Computed values

At the r2SCAN level, Ca2InNbO6 (P21/c) shows a high-frequency relative permittivity of 4.37.

According to PBE0, CuN3 (I41/a) has a high-frequency relative permittivity of 3.08.